rev-vdW-DF2 gives the band of the symmetric Ge-H stretch of GeH3 bonded to Si (2 modes per cell) at the reacting site after the step Ge2H6(g) → GeH3* + GeH3* (at two neighbouring top atoms (bare Si and bare Si)) on (111)-oriented silicon with hydrogen surface termination outside the reaction site (computational cell 1.2 nm² in area) (remark: the product may have lower forms) a mean length of the bonds involved in the stretch of 1.542 Å.
r2SCAN+rVV10 predicts that the band of the Al-O stretch of O bonded to Al and Hf (mixed with the Hf-O stretch of OH bonded to Hf; one mode per cell) at the reacting site after the step Hf-O-H* + AlMe3 → Hf-O-AlMe2* + CH4 (earlier: HfCl4 binds at O-H and loses Cl as HCl, then H2O replaces the grafted group's Cl with OH, releasing HCl (three times)) on hydroxylated α-cristobalite SiO2(101) (single silanols, 4.9 OH/nm²) (computational cell 1.6 nm² in area) (remark: the product may have lower forms) has a mean length of the bonds involved in the stretch of 1.800 Å and a Cartesian interatomic force constant along the bond of 11.6 eV/Å².
r2SCAN+rVV10 predicts that the band of the Si-H stretch of SiH bonded to three Mo (one mode per cell) at the reacting site after the step SiH3(NiPr2) → SiH3* + NiPr2* on Mo(110) with no preadsorbed species (computational cell 1.1 nm² in area) (remark: the product may have lower forms) has a mean length of the bonds involved in the stretch of 1.489 Å and a Cartesian interatomic force constant along the bond of 16.2 eV/Å².
GGA-PBEsol predicts that the band of the antisymmetric Co-C stretch of CH bonded to two C and Co (one mode per cell) at the reacting site after the step CoCp(CO)2 → Co(C5H5)(CO)* + CO* on Ru(0001) with no preadsorbed species (computational cell 1.0 nm² in area) (remark: the product may have lower forms) has a mean length of the bonds involved in the stretch of 2.058 Å.
rev-vdW-DF2 gives the band of the Al-O stretch of OH bonded to Al (mixed with the motion of the slab's own bonds; the lower in wavenumber of 2 such; 8 modes per cell) on AlN(0001) with 0.75 ML OH and 0.25 ML H2O on the top-layer Al atoms (computational cell 1.0 nm² in area) (remark: the slab has an unscreened polarization field) a mean length of the bonds involved in the stretch of 1.778 Å.
GGA-PBEsol predicts that the band of the C-C stretch of CH3 bonded to C (mixed with the N-C stretch of CH3 bonded to N; the 2nd highest in wavenumber of 3 such; 2 modes per cell) at the reacting site after the step Hf(NEtMe)4 → Hf(NEtMe)3* + NEtMe* on clean (0001) surface of the β polymorph of Si3N4 (computational cell 1.5 nm² in area) (remark: the product may have lower forms) has a mean length of the bonds involved in the stretch of 1.518 Å.
r2SCAN+rVV10 predicts that the band of the O-H stretch of hydrogen-bonded OH bonded to two Al (the lower in wavenumber of 2 such; one mode per cell) at the reacting site before the step O-H* + O-Hf(OH)3* → (O)2Hf(OH)2* + H2O (earlier: HfCl4 binds at O-H and loses Cl as HCl, then H2O replaces the grafted group's Cl with OH, releasing HCl (three times)) on hydroxylated α-Al2O3(0001), with 15.3 bridging OH per nm² (1.4 nm² cell) has a mean length of the bonds involved in the stretch of 0.971 Å, a Cartesian interatomic force constant along the bond of 44.6 eV/Å² and a H···O H-bond distance of 1.92 Å.
rev-vdW-DF2 gives the band of the Hf-O stretch of OH bonded to Ga and Hf (one mode per cell) at the reacting site after the step O-H* + HfCl4 → O-HfCl3* + HCl on amorphous InGaZnO4 surface with 6.9 OH groups per nm² (computational cell 1.2 nm² in area) (remark: one small patch, and a learned potential made the glass; the product may have lower forms) a mean length of the bonds involved in the stretch of 2.143 Å.